Simulation summary

At the HSE06 level, SnTiS3Se (Imm2, #44) (remark: doubtful) shows a calculated band gap of 0.35 eV. At the r2SCAN level, disilicon carbide (P2/m, #10) shows an a-axis length of 4.609 angstrom, a length of lattice vector b of 3.118 angstrom and a cell length c of 10.72 angstrom. According to r2SCAN, Cd substituting for In in BaInCrF6 (P3m1) (1 in 6) has an a-axis length of 5.745 angstrom, a cell length c of 4.670 angstrom, an average distance from the impurity site to the 12 nearest atoms of 2.882 angstrom and a relative change in volume per atom of -0.156 %. According to r2SCAN, Fe incorporated on the Cu sublattice in CuTi5Sb2 (C2/c, #15) (sublattice concentration 1/4) has an a-axis length of 11.62 angstrom, a length of lattice vector b of 10.40 angstrom, a cell length c of 5.121 angstrom, an average distance from the impurity site to the 10 nearest atoms of 2.593 angstrom and a relative change in volume per atom of -0.062 %.